When [Ti(OH)₄(H₂O)₂](aq) + C₅H₈O₂ ⇌ [Ti(C₅H₇O₂)(OH)₃(H₂O)](aq) + 2 H₂O (ligand, in any protonation state: acetylacetonate) is calculated with PBE0-D3(BJ)/SMD//B3LYP-D4 with 12 explicit outer waters (remark: not checked against measurements, and ωB97M-V/SMD's mean absolute error on binding constants is 1.8 log units), the log10 of the equilibrium constant at 25 °C is 10.2.
When Cl⁻ substitution at [HfCl₂(OH)₄]²⁻ in water (consuming H⁺ and giving [HfCl₃(OH)₃]²⁻ + H₂O) is calculated with ωB97M-V/SMD//B3LYP-D4 with 12 explicit outer waters plus a DLPNO-CCSD(T) correction found without them (remark: not checked against measurements, and ωB97M-V/SMD's mean absolute error on binding constants is 1.8 log units), the log10 of the equilibrium constant at 25 °C is 4.0.